Relaxed structures from a DFT study of interstitial Si near the interface of SiO2 on Si3N4

They can include metastable forms and reference structures, such as a clean host or a free molecule. Learned potentials proposed many of the starting structures, and made any amorphous part.

A periodic cell (H11N81O75Si98, charge +2), relaxed in r2SCAN:
265
Lattice="11.3 0 0 0 11.3 0 0.0291 0.0511 25.4063" pbc="T T T"
O 6.294 10.149 0.118
Si 6.861 8.629 0.222
N 1.794 6.49 0.328
Si 3.204 9.744 0.29
O 10.487 10.597 0.32
O 8.975 5.908 0.381
N 10.71 7.877 0.414
Si 9.634 2.257 0.671
O 4.96 5.947 0.805
N 4.178 8.382 0.803
O 11.079 2.962 0.936
N 1.663 9.286 0.859
Si 1.146 2.025 1.063
Si 6.089 4.823 1.087
N 3.768 11.16 1.077
N 8.295 3.1 1.251
Si 3.462 3.84 1.32
Si 5.503 10.926 1.257
Si 10.008 6.629 1.392
N 6.252 1.056 1.595
O 2.545 2.55 1.687
N 5.07 3.531 1.729
N 9.26 0.883 1.839
N 6.626 7.981 1.822
Si 1.531 6.155 1.948
Si 10.612 11.132 1.878
Si 7.764 1.603 2.045
N 11.209 5.531 1.984
N 0.66 0.898 2.229
N 2.711 4.982 2.333
N 7.096 5.295 2.429
Si 5.025 8.428 2.357
Si 1.3 9.209 2.557
Si 5.512 2.172 2.71
Si 8.03 3.9 2.75
N 5.199 10.07 2.782
Si 7.399 6.937 2.928
N 9.15 7.111 2.902
H 10.268 9.055 2.922
N 10.976 9.78 2.856
Si 3.753 11.038 2.87
N 1.487 7.563 3.064
N 7.076 2.561 3.385
Si 10.982 4.637 3.426
H 3.642 6.892 3.473
N 2.379 10.203 3.497
N 4.304 1.279 3.628
N 0.874 3.45 3.747
N 9.48 3.882 3.692
N 4.417 7.502 3.692
Si 0.701 1.719 3.831
Si 2.382 4.264 3.845
H 9.681 1.729 3.998
N 10.463 1.319 4.481
Si 9.677 6.744 4.532
N 11.176 6.017 4.633
N 6.85 7.346 4.589
N 2.43 5.692 4.732
Si 1.356 6.944 4.708
N 1.952 1.163 4.912
N 3.434 3.541 4.994
Si 3.525 1.878 5.093
Si 1.902 10.733 5.08
H 7.39 2.46 5.158
N 8.492 5.558 5.185
Si 5.256 7.204 5.154
Si 9.038 3.974 5.396
N 0.338 10.418 5.674
Si 10.289 0.314 5.786
N 9.276 7.803 5.849
N 8.045 2.696 5.918
Si 7.81 6.858 5.948
Si 3.318 5.003 5.953
N 4.881 5.678 6.029
N 1.866 7.727 6.207
N 3.109 10.158 6.205
H 10.919 4.919 6.252
N 8.926 10.696 6.3
H 5.6 10.69 6.357
N 10.237 4.228 6.559
N 5.09 8.275 6.567
N 4.198 1.547 6.674
Si 3.37 8.544 6.777
Si 9.308 9.096 6.905
Si 4.332 11.141 6.925
N 10.744 0.842 7.341
N 2.291 5.199 7.37
Si 5.813 5.283 7.437
N 7.026 6.564 7.423
Si 0.385 10.631 7.371
Si 7.477 2.487 7.514
N 6.081 3.556 7.641
Si 1.839 6.824 7.734
N 7.712 9.165 7.771
Si 7.987 10.892 7.771
N 6.817 0.871 7.926
Si 6.351 8.14 7.884
N 10.767 9.304 7.959
N 1.686 0.197 8.108
Si 4.681 2.575 8.065
N 0.602 3.162 8.233
Si 10.268 3.791 8.178
N 3.188 7.719 8.321
Si 0.602 1.494 8.367
N 8.961 2.696 8.43
Si 1.959 4.089 8.611
N 4.273 10.838 8.663
N 3.268 3.112 8.874
N 4.926 5.569 8.854
N 0.593 6.984 8.94
Si 5.676 0.405 9.233
N 8.872 11.147 9.244
Si 0.244 8.629 9.304
Si 4.313 7.04 9.448
Si 2.658 10.942 9.388
Si 9.502 1.431 9.472
N 10.202 4.875 9.506
N 5.65 8.175 9.515
H 5.29 5.009 9.618
N 5.117 1.899 9.692
N 11.175 1.238 9.932
H 9.296 4.948 9.948
N 1.718 9.558 9.867
N 1.652 4.833 10.14
Si 0.203 5.764 10.166
Si 3.594 2.32 10.401
N 6.45 10.748 10.383
N 2.507 0.96 10.639
Si 8.036 11.299 10.732
N 8.557 1.687 10.9
N 10.901 8.733 10.895
Si 5.906 9.191 10.89
N 3.829 6.484 11.017
H 8.746 7.151 11.019
Si 0.822 0.847 11.294
Si 2.86 5.033 11.321
Si 1.189 9.215 11.463
N 3.584 3.49 11.713
N 11.102 6.287 11.803
Si 9.931 7.608 11.76
N 4.499 9.135 11.949
O 7.111 8.941 12
Si 9.367 1.336 12.316
Si 3.751 7.599 12.316
N 0.975 10.687 12.268
N 2.025 8.007 12.413
N 8.665 11.019 12.384
N 11.055 1.708 12.492
O 2.147 5.402 12.748
Si 1.087 6.617 12.911
O 5.604 4.596 12.992
Si 7.418 10.115 13.138
N 6.003 11.137 13.195
Si 4.35 3.563 13.297
N 9.548 8.229 13.32
Si 4.579 10.165 13.365
H 10.23 8.914 13.633
O 3.24 11.051 13.589
O 4.888 2.114 13.725
N 4.602 6.923 13.733
O 7.388 6.796 13.826
Si 1.675 10.703 13.813
Si 6.005 5.896 13.901
Si 0.216 1.898 14.097
Si 8.696 2.699 14.107
Si 5.992 1.133 14.31
O 1.024 3.213 14.445
O 0.714 6.871 14.481
Si 8.335 7.975 14.51
O 0.951 0.592 14.636
O 7.34 2.025 14.556
O 3.467 3.928 14.661
O 1.384 9.404 14.69
N 7.498 9.493 14.746
N 4.764 9.381 14.903
O 10.078 2.032 15.074
Si 4.422 7.762 15.229
O 6.323 5.109 15.301
Si 1.428 7.978 15.453
Si 2.214 3.408 15.565
O 5.877 0.376 15.733
O 2.937 7.513 15.779
Si 6.107 10.036 15.761
O 9.031 7.741 15.943
O 2.42 1.94 16.286
O 5.544 7.277 16.316
O 1.564 4.48 16.619
Si 6.325 5.897 16.717
Si 10.195 1.949 16.816
O 10.47 5.844 16.835
O 0.76 8.224 16.891
O 8.707 1.519 17.136
O 0.083 0.971 17.174
O 10.535 3.402 17.305
Si 9.248 6.82 17.253
Si 1.7 0.893 17.369
Si 0.159 4.726 17.436
O 7.787 6.092 17.389
O 6.026 9.746 17.36
O 1.941 10.569 17.428
O 5.431 5.008 17.675
Si 1.187 9.255 18.091
O 4.637 2.712 18.377
Si 7.907 1.705 18.549
O 6.812 0.573 18.631
O 7.218 3.164 18.582
O 9.633 7.556 18.649
Si 5.746 3.841 18.732
O 11.069 9.742 18.716
Si 5.767 10.668 18.689
O 4.329 0.098 18.837
O 2.216 1.524 18.762
O 0.394 5.032 18.972
Si 3.786 1.589 19.18
O 2.073 8.409 19.174
Si 9.96 8.883 19.547
O 9.017 1.446 19.678
O 8.539 9.604 19.787
O 6 9.805 20.037
O 5.696 4.607 20.142
O 3.819 6.564 20.185
Si 2.493 7.477 20.465
Si 0.691 4.974 20.56
O 3.892 2.106 20.697
O 1.812 3.818 20.726
O 1.294 6.45 20.904
Si 7.37 9.835 20.909
O 10.614 8.763 21.036
Si 4.821 5.615 21.065
Si 8.958 0.986 21.243
O 10.628 4.574 21.378
Si 3.107 3.254 21.524
O 7.655 11.331 21.52
O 10.243 0.076 21.587
O 2.875 8.463 21.7
O 5.796 6.534 21.945
O 8.945 2.416 22
O 3.973 4.555 21.96
O 7.315 8.694 22.05
Si 10.846 9.975 22.126
O 1.124 10.283 22.351
Si 10.015 3.537 22.503
O 2.64 2.465 22.826
Si 6.811 7.377 22.876
Si 2.187 9.217 22.945
O 11.257 2.652 23.017
O 8.081 6.445 23.278
O 10.128 9.482 23.482
Si 1.381 2.927 23.692
O 1.42 4.614 23.746
O 9.297 4.274 23.757
O 1.265 8.158 23.769
O 3.663 6.543 23.985
O 3.22 9.833 24.046
N 6.1 7.773 24.387
Si 8.304 5.344 24.458
Si 2.521 5.505 24.562
H 9.556 1.778 24.723
O 1.494 1.864 24.915
O 6.879 4.776 25.031
Si 4.681 7.173 25.121
Si 9.949 9.28 25.07
O 3.334 4.24 25.177
O 8.432 8.885 25.331
Si 1.065 8.004 25.361

A periodic cell (H11N81O75Si98, charge +2), relaxed in r2SCAN:
265
Lattice="11.3 0 0 0 11.3 0 0.0291 0.0511 25.4063" pbc="T T T"
O 6.29 10.142 0.135
N 1.776 6.461 0.331
Si 6.859 8.626 0.257
Si 3.208 9.724 0.312
O 10.493 10.59 0.315
O 8.961 5.928 0.375
N 10.705 7.859 0.428
Si 9.62 2.248 0.679
O 4.966 5.92 0.799
N 4.172 8.361 0.825
O 11.085 2.931 0.895
N 1.659 9.265 0.859
Si 1.153 2.001 1.046
Si 6.101 4.801 1.096
N 3.764 11.146 1.079
N 8.297 3.103 1.28
Si 3.465 3.822 1.32
Si 5.499 10.918 1.278
Si 9.994 6.615 1.416
N 6.255 1.047 1.605
O 2.55 2.528 1.668
N 5.072 3.513 1.726
N 9.252 0.868 1.818
N 6.619 7.965 1.836
Si 10.608 11.126 1.883
N 11.189 5.497 1.988
Si 1.512 6.123 1.957
Si 7.764 1.598 2.066
N 0.669 0.875 2.208
N 2.703 4.957 2.329
N 7.097 5.283 2.433
Si 5.022 8.42 2.384
Si 1.291 9.186 2.564
Si 5.508 2.157 2.722
Si 8.028 3.893 2.795
N 10.969 9.765 2.846
N 5.198 10.061 2.798
N 9.143 7.107 2.904
Si 3.746 11.019 2.878
Si 7.387 6.923 2.958
H 10.255 9.052 2.955
N 1.465 7.535 3.064
N 7.067 2.547 3.405
Si 10.973 4.603 3.443
H 3.615 6.887 3.472
N 2.374 10.174 3.498
N 4.295 1.263 3.628
N 0.873 3.417 3.735
N 9.486 3.834 3.725
N 4.394 7.487 3.695
Si 0.703 1.687 3.822
Si 2.377 4.236 3.846
H 9.713 1.84 4.072
N 10.458 1.267 4.435
Si 9.654 6.705 4.535
N 11.158 5.983 4.634
N 6.823 7.373 4.59
N 2.414 5.664 4.729
Si 1.335 6.911 4.715
N 1.948 1.129 4.904
N 3.426 3.515 4.993
Si 3.515 1.851 5.099
N 8.433 5.535 5.112
Si 1.888 10.701 5.084
H 7.41 2.442 5.188
Si 5.239 7.198 5.159
Si 9.027 3.999 5.443
N 0.322 10.384 5.661
Si 10.277 0.287 5.76
N 8.062 2.685 5.947
Si 7.784 6.822 5.926
N 9.268 7.753 5.857
Si 3.306 4.978 5.954
N 4.864 5.655 6.024
N 1.843 7.69 6.212
N 3.073 10.128 6.225
H 10.864 4.971 6.339
N 8.916 10.659 6.26
H 5.564 10.659 6.394
N 10.182 4.279 6.634
N 5.059 8.261 6.564
N 4.175 1.515 6.678
Si 3.348 8.511 6.789
Si 9.291 9.063 6.889
Si 4.291 11.11 6.946
N 10.735 0.835 7.298
N 2.277 5.161 7.372
Si 5.79 5.256 7.431
N 7.004 6.535 7.407
Si 0.358 10.62 7.362
Si 7.467 2.475 7.534
N 6.062 3.528 7.647
Si 1.82 6.783 7.736
N 7.693 9.146 7.749
Si 7.977 10.878 7.725
Si 6.329 8.119 7.846
N 6.799 0.852 7.915
N 10.758 9.274 7.953
N 1.636 0.185 8.136
Si 4.675 2.532 8.07
Si 10.253 3.784 8.225
N 0.585 3.144 8.268
N 3.156 7.682 8.329
Si 0.54 1.479 8.379
N 8.928 2.705 8.487
Si 1.956 4.048 8.617
N 4.227 10.818 8.685
N 3.263 3.07 8.871
N 4.896 5.524 8.855
N 0.58 6.94 8.955
Si 5.668 0.355 9.225
N 8.888 11.15 9.166
Si 0.231 8.593 9.297
Si 4.293 7.004 9.43
Si 2.607 10.941 9.413
Si 9.419 1.45 9.548
N 5.62 8.127 9.47
N 10.216 4.835 9.59
H 5.287 4.976 9.614
N 5.099 1.841 9.705
N 1.691 9.534 9.876
N 11.098 1.251 9.951
H 9.341 4.842 10.094
N 1.697 4.811 10.163
Si 0.236 5.721 10.198
N 6.477 10.637 10.304
Si 3.569 2.276 10.392
Si 8.067 11.175 10.645
N 2.425 0.968 10.668
Si 5.877 9.126 10.828
N 8.447 1.577 10.949
N 10.894 8.677 10.901
N 3.854 6.493 11.039
H 8.777 7.035 11.087
Si 0.677 0.845 11.332
Si 2.916 5.018 11.33
Si 1.165 9.206 11.463
N 3.662 3.47 11.692
Si 9.977 7.528 11.774
N 11.163 6.237 11.858
N 4.477 9.176 11.916
O 7.037 8.742 11.958
N 8.719 10.763 12.222
Si 3.755 7.649 12.302
N 0.949 10.669 12.288
N 2.032 8.016 12.425
Si 9.085 1.182 12.452
N 10.803 1.588 12.571
O 2.233 5.399 12.781
O 5.608 4.757 12.909
Si 1.16 6.603 12.933
Si 7.429 9.985 12.972
N 6.086 11.101 13.024
Si 4.517 3.547 13.204
Si 4.628 10.258 13.294
N 9.647 8.146 13.358
H 10.19 8.993 13.51
O 3.293 11.147 13.516
O 8.034 1.687 13.626
O 5.396 2.28 13.62
N 4.667 7.072 13.768
Si 1.743 10.74 13.779
Si 6.511 1.185 13.931
Si 5.993 5.974 13.892
O 7.467 6.752 14.013
Si 0.106 1.813 14.108
O 1.001 3.14 14.367
O 0.887 6.859 14.547
Si 8.402 8.028 14.505
O 1.018 0.591 14.631
O 3.544 3.755 14.56
N 7.577 9.509 14.636
O 1.569 9.44 14.704
N 4.873 9.58 14.908
O 10.157 1.828 15.141
Si 4.561 7.956 15.247
O 6.139 5.113 15.307
Si 2.249 3.289 15.403
O 6.417 0.591 15.463
Si 1.586 8.027 15.457
Si 6.301 10.257 15.628
Si 9.223 4.676 15.874
O 3.106 7.65 15.884
O 9.097 7.947 16.011
O 2.483 1.907 16.246
O 5.731 7.417 16.322
O 1.581 4.376 16.529
Si 6.351 5.959 16.644
Si 10.176 1.907 16.719
O 10.479 5.85 16.695
O 0.821 8.237 16.876
O 10.288 3.604 16.968
O 8.07 5.893 17.025
O 8.727 1.563 17.226
Si 9.358 7.002 17.244
O 6.21 10.016 17.246
Si 1.751 0.99 17.409
O 0.152 1.318 17.435
Si 0.254 4.684 17.36
O 1.877 10.658 17.469
O 5.687 5.227 17.857
Si 1.198 9.292 18.084
O 4.785 2.851 18.36
Si 5.854 10.792 18.636
O 4.403 0.206 18.733
O 2.349 1.659 18.745
Si 7.994 1.796 18.652
O 7.375 3.301 18.667
O 9.68 7.512 18.705
O 11.045 9.723 18.681
O 6.833 0.746 18.787
Si 5.885 3.948 18.825
O 0.302 4.91 18.9
Si 3.917 1.706 19.136
O 2.087 8.456 19.166
Si 9.992 8.908 19.602
O 9.114 1.488 19.749
O 8.548 9.569 19.784
O 6.037 9.849 19.941
O 3.804 6.557 20.169
O 5.743 4.635 20.257
Si 2.482 7.48 20.44
Si 0.679 4.936 20.524
O 1.841 3.83 20.645
O 3.998 2.194 20.664
O 1.241 6.444 20.747
Si 7.36 9.845 20.894
Si 4.801 5.652 21.113
O 10.662 8.778 21.059
Si 8.986 0.991 21.302
O 10.624 4.54 21.333
Si 3.119 3.272 21.499
O 7.674 11.331 21.504
O 10.26 0.069 21.635
O 2.836 8.422 21.703
O 3.928 4.593 21.975
O 5.744 6.605 21.969
O 7.279 8.711 22.029
O 8.93 2.415 22.061
Si 10.871 9.977 22.189
O 1.147 10.28 22.388
Si 10.018 3.542 22.524
O 2.615 2.441 22.751
Si 6.792 7.406 22.905
O 11.269 2.661 23.003
Si 2.192 9.186 22.977
O 8.057 6.453 23.26
O 10.123 9.451 23.501
Si 1.399 2.923 23.681
O 9.319 4.327 23.741
O 1.45 4.61 23.703
O 1.252 8.131 23.775
O 3.663 6.544 23.999
O 3.239 9.79 24.056
N 6.095 7.781 24.409
Si 8.295 5.364 24.461
Si 2.526 5.496 24.572
H 9.508 1.806 24.716
O 1.525 1.859 24.891
O 6.883 4.764 25.021
Si 4.681 7.165 25.147
Si 9.947 9.264 25.102
O 3.328 4.22 25.171
O 8.426 8.879 25.332
Si 1.058 7.982 25.377

A periodic cell (H11N81O75Si98, charge +2), relaxed in r2SCAN:
265
Lattice="11.3 0 0 0 11.3 0 0.0291 0.0511 25.4063" pbc="T T T"
O 6.308 10.144 0.118
Si 6.871 8.621 0.228
N 1.808 6.489 0.323
Si 3.212 9.751 0.29
O 10.504 10.592 0.319
O 8.974 5.93 0.386
N 10.728 7.875 0.423
Si 9.654 2.262 0.675
O 4.973 5.947 0.814
N 4.188 8.384 0.806
N 1.677 9.286 0.866
O 11.096 2.968 0.955
Si 1.16 2.026 1.056
Si 6.106 4.823 1.089
N 3.789 11.161 1.081
N 8.312 3.099 1.258
Si 3.482 3.836 1.307
Si 5.524 10.926 1.256
Si 10.024 6.628 1.395
N 6.276 1.052 1.598
O 2.567 2.543 1.668
N 5.09 3.527 1.727
N 9.285 0.883 1.846
N 6.636 7.973 1.831
Si 1.548 6.15 1.941
Si 10.635 11.127 1.874
N 11.224 5.528 1.986
Si 7.787 1.599 2.051
N 0.683 0.895 2.226
N 2.727 4.974 2.323
N 7.113 5.287 2.438
Si 5.036 8.423 2.36
Si 1.32 9.204 2.562
Si 5.535 2.17 2.71
Si 8.048 3.893 2.759
N 5.215 10.067 2.781
Si 7.42 6.929 2.928
N 9.17 7.098 2.915
H 10.286 9.057 2.933
N 10.996 9.779 2.86
Si 3.771 11.038 2.868
N 1.509 7.556 3.063
N 7.098 2.554 3.398
Si 11.006 4.63 3.425
H 3.674 6.88 3.488
N 2.402 10.197 3.497
N 4.326 1.273 3.621
N 0.899 3.444 3.747
N 9.502 3.879 3.699
N 4.443 7.497 3.704
Si 0.727 1.712 3.829
Si 2.409 4.257 3.837
H 9.706 1.666 3.968
N 10.492 1.315 4.489
Si 9.707 6.736 4.542
N 11.205 6.006 4.641
N 6.884 7.31 4.599
N 2.465 5.684 4.726
Si 1.389 6.934 4.704
N 1.981 1.158 4.91
N 3.468 3.533 4.98
Si 3.555 1.87 5.087
Si 1.933 10.727 5.081
H 7.442 2.409 5.214
N 8.538 5.537 5.23
Si 5.286 7.191 5.164
Si 9.078 3.941 5.404
N 0.374 10.407 5.673
Si 10.324 0.308 5.796
Si 3.354 4.988 5.944
N 9.298 7.797 5.852
N 8.111 2.661 5.955
N 4.913 5.669 6.04
Si 7.841 6.845 5.967
N 1.903 7.714 6.201
N 3.14 10.152 6.206
H 10.956 4.898 6.278
H 5.661 10.691 6.271
N 8.97 10.688 6.327
N 10.271 4.207 6.58
N 5.131 8.276 6.565
N 4.251 1.532 6.653
Si 3.405 8.536 6.776
Si 9.338 9.086 6.912
Si 4.405 11.121 6.88
N 10.791 0.837 7.337
N 2.323 5.17 7.356
Si 5.848 5.27 7.449
N 7.053 6.564 7.437
Si 0.418 10.627 7.371
Si 7.535 2.466 7.558
N 6.134 3.544 7.636
Si 1.878 6.797 7.716
N 7.772 9.165 7.822
Si 8.092 10.9 7.844
N 6.888 0.846 7.931
Si 6.393 8.147 7.904
N 10.801 9.29 7.946
Si 4.732 2.555 8.043
N 1.688 0.19 8.151
N 0.626 3.15 8.239
Si 10.293 3.776 8.21
N 3.226 7.686 8.307
Si 0.583 1.478 8.426
N 9.001 2.686 8.517
Si 2.002 4.065 8.604
N 4.343 10.795 8.606
N 3.314 3.088 8.856
N 4.953 5.539 8.865
N 0.623 6.947 8.907
Si 5.737 0.367 9.213
Si 0.275 8.59 9.272
Si 2.734 10.876 9.34
N 8.959 11.2 9.324
N 10.225 4.877 9.517
Si 4.339 7.013 9.451
N 5.661 8.15 9.51
H 5.322 4.981 9.627
Si 9.485 1.513 9.709
N 5.183 1.873 9.653
N 1.759 9.5 9.831
H 9.34 4.907 10.002
N 11.212 1.344 10.057
N 1.688 4.814 10.13
Si 0.243 5.75 10.154
N 6.495 10.687 10.347
Si 3.677 2.288 10.368
N 2.676 0.869 10.572
Si 8.061 11.261 10.782
N 10.92 8.667 10.859
Si 5.891 9.168 10.885
N 8.401 1.688 11.02
N 3.842 6.476 11.026
H 8.761 7.091 10.989
Si 1.071 0.881 11.273
Si 2.893 5.011 11.319
Si 1.192 9.19 11.423
N 3.598 3.442 11.694
Si 9.927 7.567 11.743
N 11.125 6.257 11.797
N 4.46 9.143 11.922
O 7.073 8.843 11.987
N 0.952 10.675 12.179
Si 3.743 7.611 12.318
N 2.016 8.01 12.419
N 8.592 10.982 12.436
Si 8.709 1.435 12.663
O 2.158 5.393 12.735
Si 1.102 6.614 12.914
O 5.484 4.641 13.032
Si 7.36 10.024 13.114
N 5.953 11.082 13.1
N 10.122 2.271 13.163
Si 0.473 1.857 13.265
Si 4.317 3.521 13.31
N 9.53 8.177 13.297
Si 4.524 10.19 13.35
H 10.163 8.918 13.588
O 3.152 11.025 13.578
O 7.577 1.898 13.737
O 4.962 2.14 13.791
O 7.364 6.729 13.831
N 4.571 7.002 13.767
Si 1.572 10.717 13.765
Si 5.931 5.919 13.942
Si 6.18 1.152 14.092
O 0.794 3.258 14.213
Si 10.28 3.61 14.257
O 0.808 0.712 14.364
O 0.708 6.86 14.48
Si 8.322 7.905 14.5
O 3.274 3.823 14.579
N 7.482 9.416 14.722
O 1.182 9.461 14.674
N 4.762 9.497 14.923
Si 4.385 7.884 15.248
O 6.165 5.17 15.366
Si 1.342 8.035 15.441
Si 2.011 3.343 15.476
O 6.224 0.477 15.573
O 9.945 3.081 15.711
O 2.876 7.675 15.749
Si 6.173 10.126 15.718
O 9.038 7.619 15.917
O 2.259 1.877 16.127
O 5.443 7.37 16.374
O 1.278 4.337 16.538
Si 6.182 5.971 16.772
O 0.675 8.204 16.891
O 11.25 1.05 17.024
O 10.259 5.637 16.983
Si 10.126 2.192 17.063
Si 1.538 0.901 17.285
O 8.672 1.572 17.258
Si 9.142 6.769 17.295
O 6.03 9.885 17.32
O 1.794 10.58 17.391
O 7.634 6.171 17.453
Si 0.068 4.667 17.647
O 5.284 5.088 17.731
O 10.644 3.293 18.121
Si 1.088 9.255 18.086
O 4.552 2.745 18.321
O 2.123 1.573 18.635
Si 7.815 1.775 18.608
O 7.13 3.241 18.593
O 6.681 0.684 18.708
Si 5.644 3.879 18.728
O 9.555 7.564 18.653
O 10.975 9.753 18.704
Si 5.695 10.735 18.676
O 4.224 0.114 18.772
O 0.577 5.344 18.995
Si 3.683 1.615 19.094
O 1.978 8.427 19.191
Si 9.873 8.899 19.544
O 8.887 1.497 19.769
O 8.46 9.634 19.787
O 5.924 9.852 20.017
O 5.597 4.602 20.161
O 3.768 6.607 20.214
Si 2.45 7.532 20.499
O 3.782 2.118 20.621
Si 0.69 5.073 20.599
O 1.752 3.858 20.726
Si 7.288 9.862 20.904
O 10.543 8.79 21.03
Si 4.754 5.629 21.083
O 1.294 6.516 21.073
Si 8.871 1.009 21.308
O 10.598 4.611 21.35
Si 3.048 3.263 21.493
O 10.162 0.092 21.631
O 7.577 11.333 21.575
O 2.872 8.556 21.692
O 3.901 4.563 21.971
O 5.757 6.515 21.968
O 7.242 8.696 22.025
O 8.899 2.439 22.076
Si 10.788 9.988 22.13
O 1.065 10.306 22.363
Si 10.001 3.568 22.49
O 2.612 2.455 22.798
Si 6.783 7.377 22.867
Si 2.162 9.27 22.948
O 11.245 2.677 22.991
O 8.069 6.463 23.269
O 10.098 9.46 23.49
Si 1.367 2.927 23.676
O 9.328 4.321 23.763
O 1.419 4.61 23.758
O 1.275 8.182 23.774
O 3.672 6.548 23.987
O 3.204 9.876 24.051
N 6.104 7.772 24.395
Si 8.312 5.37 24.453
Si 2.532 5.501 24.554
H 9.582 1.789 24.725
O 1.478 1.865 24.903
O 6.896 4.782 25.034
Si 4.687 7.171 25.126
Si 9.956 9.272 25.079
O 3.358 4.242 25.166
Si 1.081 8.007 25.362
O 8.447 8.877 25.375
